Computed values

rock-salt sodium bromide, neutral vacant bromine site (Va_{Br}), charge state 0, unpaired electrons: 1 / r²SCAN (remark: this method missed its lab check) / defect formation energy (DFE) w.r.t. one half of a free Br2 molecule: 4.55 eV
rock-salt sodium iodide, neutral vacant iodine site (Va_{I}), charge state 0, unpaired electrons: 1 / r²SCAN (remark: this method missed its lab check) / defect formation energy (DFE) w.r.t. one half of a free I2 molecule: 4.02 eV
rock-salt lithium fluoride, Schottky defect / r²SCAN / formation energy for well-separated, fully charged defects: 2.33 eV
ZnO, neutral O vacancy, wurtzite, charge 0 / CCSD(T) embedded in RPA+ (remark: this method missed its lab check) / defect formation energy (DFE) w.r.t. one half of a free O2 molecule: 4.57 eV